Crystal; Space group; Method; Remark; Hole effective mass (harmonic mean over directions) [m_0]
Sc2GaAl2P5; Imm2; PBEsol; -; 0.506
cubic Sr₂CaMoO₆; Fm3̄m; r2SCAN; doubtful; 1.590